DFT results

Hg6SSe2Te3 in Pm
functional: MACE-MPA-0 (machine-learned potential)
modulus of rigidity (Hill average): 13.73 GPa
Hill Young's modulus EH: 36.70 GPa
Poisson's ratio (Voigt–Reuss–Hill average): 0.337
longitudinal sound speed in the polycrystalline material: 2.749 km/s
isotropic aggregate VS: 1.365 km/s
θD from the mean sound velocity: 141.7 K

Fe6CoNi2Si3 in Imm2
functional: r2SCAN
density of states N(E) averaged over approximately EF ± 0.4 eV: 0.369 states/eV per atom
spin polarisation of the electronic states near the Fermi level: -3.63 %
maximum zone-centre phonon frequency ω_max of the modelled cell: 349.9 cm^-1
largest local spin magnetic moment μ_spin: 2.950 μ_B
energy relative to the composition-weighted average of Fe2CoSi and Fe2NiSi in their F-43m forms: -14.22 meV atom⁻¹

Ti3C2N in P-3m1
functional: RPA@r²SCAN
formation energy per atom: -1.23 eV/atom

B4PAsSb2 in Pmm2, external pressure of 2 GPa
functional: LDA
V/N: 14.5 A^3/atom

Si2TiS3Se3 in P3m1
functional: PBEsol+DMFT
maximum PM-phase persistent d-shell moment: 0.070 μ_B
largest unscreened (instantaneous) d-shell local moment: 1.472 μ_B
m*/m_band: 1.085

GeSn2S5Se in P3m1
functional: rVV10
formation energy per atom: -0.38 eV/atom

BaCaOS in P63mc
functional: BEEF-vdW
formation energy per atom: -2.49 eV/atom

Pb4GeSe2Te3 in R3m
functional: PET-OMat-S (machine-learned potential)
elastic stiffness coefficient c11: 55.85 GPa
elastic stiffness coefficient c12: 32.15 GPa
elastic stiffness coefficient c13: 23.05 GPa
elastic stiffness coefficient c33: 34.13 GPa
elastic stiffness coefficient c44: -74.19 GPa

ordered Mo0.75W0.25O3 in Cm
functional: r2SCAN
V/N: 14.1 A^3/atom

BeCdZn2S4 in R3m
functional: PBEsol
remark: without LO-TO splitting
top zone-centre optical mode: 597 cm^-1

SrPbP in P4/nmm
functional: MACE-MPA-0 (machine-learned potential)
V/N: 30.9 A^3/atom

ordered CdSn0.5Ge0.5P2 in I-4
functional: PET-MAD-S 1.6 (machine-learned potential)
elastic stiffness coefficient c44: 42.09 GPa
Poisson's ratio (Voigt–Reuss–Hill average): 0.297
longitudinal sound speed in the polycrystalline material: 4.784 km/s
isotropic aggregate VS: 2.571 km/s
θD from the mean sound velocity: 296.4 K

ordered AgAlSe1.5Te0.5 in C2
functional: r2SCAN
remark: without LO-TO splitting
top zone-centre optical mode: 353 cm^-1

BaAgSi in P63/mmc
functional: PBEsol
remark: without LO-TO splitting
top zone-centre optical mode: 261 cm^-1

SnCd2Te3 in Pmn2_1
functional: r2SCAN
harmonic average of the effective mass of holes over crystal directions: 0.478 m0

ZnLiVO4 in Cmcm, external pressure of 5 GPa
functional: HSE06
calculated smallest valence-to-conduction band gap at the same k-point: 4.634 eV

MgZn2O3 in P3m1, external pressure of 5 GPa
functional: PBEsol
remark: without LO-TO splitting
top zone-centre optical mode: 607 cm^-1

BaCaSnF8 in Cm
functional: RS-DDH
calculated bandgap: 9.55 eV

CaCdSn2O6 in Imm2, constrained to the CaMgSn2O6 lattice
functional: r2SCAN
softest optical mode frequency at q = 0 (negative if unstable): 57.91 cm^-1
average high-frequency dielectric constant: 4.107
direction-averaged n(0): 2.027

Ti4C3N in P4/mmm
functional: PET-MAD-S 1.6 (machine-learned potential)
softest optical mode frequency at q = 0 (negative if unstable): 188.2 cm^-1

ordered Zn0.5Cd0.5P2 in Pc
functional: r2SCAN
ρ_calc: 3.895 g/cm³
average nearest-neighbor distance: 2.266 Å
lattice parameter along the a axis: 5.112 Å
unit-cell parameter b: 5.263 Å
lattice parameter c: 9.564 Å
conventional unit cell angle β: 91.30 °

VZn2 in P6/mmm, on the lattice of VCu2
functional: MS2
density of states N(E) averaged over approximately EF ± 0.2 eV: 0.696 states/eV per atom
avg. Fermi velocity vF: 3.723 10⁵ m/s
spin polarisation of the electronic states near the Fermi level: 34.85 %
largest local spin magnetic moment μ_spin: 1.275 μ_B

HfMoN2 in Pmma
functional: PBEsol
θD from the mean sound velocity: 591.2 K

ordered In0.75Al0.25As0.75Sb0.25 in Pmm2
functional: r2SCAN
remark: without LO-TO splitting
top zone-centre optical mode: 336 cm^-1

silver(II) sulfate in P-1
functional: HSE06
remark: doubtful
calculated smallest valence-to-conduction band gap at the same k-point: 1.016 eV

zinc-blende gallium antimonide in F-43m, ε_biax = -2% in the (001) plane
functional: PBEsol
V/N: 27.9 A^3/atom

AgCuGa2O4 in P-6m2, ε_biax = -3.6% in the (0001) plane
functional: r²SCANh
calculated bandgap: 1.49 eV

CuAg2Sn in I4/mmm
functional: optB88-vdW
remark: doubtful
avg. Fermi velocity vF: 9.661 10⁵ m/s

LuCuOTe in P4/nmm
functional: PBEsol
formation energy per atom: -1.78 eV/atom

MoPt5 in P-62m
functional: r²SCAN+SOC
formation energy per atom: -0.16 eV/atom

RuRh3 in Pm-3m
functional: PET-OMAD-S (machine-learned potential)
bulk modulus B: 288 GPa

FeNi4 in Immm, +3% biaxial strain in the (100) plane, other dimensions held
functional: WC
calculated bandgap: 0.00 eV